{"compound": "Ca2 Hf1 O6 Sn1", "space_group": "P21/c", "system": "hole carriers", "method": "HSE06 + SOC", "largest ratio of power factor to scattering time at 300 K [×10¹⁰ W/(m K² s)]": 23, "largest ratio of power factor to scattering time at 600 K [×10¹⁰ W/(m K² s)]": 28, "largest ratio of power factor to scattering time at 900 K [×10¹⁰ W/(m K² s)]": 28}
{"compound": "Ba2 In2 O5", "space_group": "I-42m", "method": "DFT-r2SCAN", "peak center of the strongest Raman line [cm⁻¹]": 506, "area % of the strongest Raman peak": 39, "scattering efficiency per unit path length and solid angle of the strongest Raman peak [×10⁻⁹ per cm per sr]": 320, "Raman scattering efficiency dS/dΩ summed over all modes [×10⁻⁹ per cm per sr]": 810, "average high-frequency dielectric constant ε_∞": 4.14}
{"compound": "Mn2 Nb1 Se6", "space_group": "C2/m", "method": "r²SCAN+rVV10", "averaged Mn self-IFC [N/m]": 144, "averaged Nb self-IFC [N/m]": 99, "averaged Se self-IFC [N/m]": 105}
{"compound": "Ba1 Cr1 O8 P2", "space_group": "C2/m", "method": "r²SCAN+U", "remark": "may be too low, without LO-TO splitting", "frequency of the highest phonon mode [cm⁻¹]": 1157}
{"compound": "2H-WSe2", "space_group": "P63/mmc", "system": "holes", "method": "HSE06 + SOC", "Seebeck coefficient α for a doping density of 1e+18/cm³ at 900 K [uV/K]": 660, "Seebeck coefficient α for a doping density of 1e+19/cm³ at 900 K [uV/K]": 464, "Seebeck coefficient α for a doping density of 1e+20/cm³ at 900 K [uV/K]": 268, "Seebeck coefficient α for a doping density of 1e+21/cm³ at 900 K [uV/K]": 92}
{"compound": "Bi4Se5S", "space_group": "C2/m", "system": "holes", "method": "r²SCAN + SOC", "remark": "The undoped crystal's own electrons and holes change the coefficient by 10 μV/K or more up to 10²⁰ per cm³ at 300 K, up to 10²¹ at 600 K and up to 10²¹ at 900 K, and the second set's often at heavier doping and lower temperature too. Those values, of which some even have their sign reversed, hang on the overlap, and on giving electrons and holes the same relaxation time. r2SCAN can close a real gap. HSE06 gives these bands a gap of 0.07 eV", "(S²σ/τ)_max at T = 300 K subject to abs(S) ≥ 100 μV/K [×10¹⁰ W/(m K² s)]": 9.9}
{"compound": "Ga2TeS4", "space_group": "I4/m", "method": "r²SCAN+rVV10", "Ga c-axis RMS displacement at 298 K [Å]": 0.080, "rms displacement of Ga perpendicular to c at 298 K [Å]": 0.111, "Te c-axis RMS displacement at 298 K [Å]": 0.091, "rms displacement of Te perpendicular to c at 298 K [Å]": 0.110, "S c-axis RMS displacement at 298 K [Å]": 0.095, "rms displacement of S perpendicular to c at 298 K [Å]": 0.105}
{"compound": "Ba1 Ga1 O5 Ta1", "space_group": "C2/c", "system": "conduction-band electrons", "method": "HSE06 + SOC", "Seebeck coefficient α for a doping density of 1e+18/cm³ at 900 K [uV/K]": -664, "Seebeck coefficient α for a doping density of 1e+19/cm³ at 900 K [uV/K]": -467, "Seebeck coefficient α for a doping density of 1e+20/cm³ at 900 K [uV/K]": -278, "Seebeck coefficient α for a doping density of 1e+21/cm³ at 900 K [uV/K]": -130}